{"formula": "K2NaFeO3", "sg": "Cmme", "case": "F replacing O (next to 1 Fe), substituted fraction x = 1/12", "xc": "optB88-vdW", "remark": "doubtful: it includes the strain energy of another functional's geometry", "substitution energy [eV]": -1.01}
{"formula": "Au3Cu2", "sg": "I4/mmm", "case": "(110) surface, 8.0 Å film", "xc": "DFT (r2SCAN)", "work function [eV]": 4.97}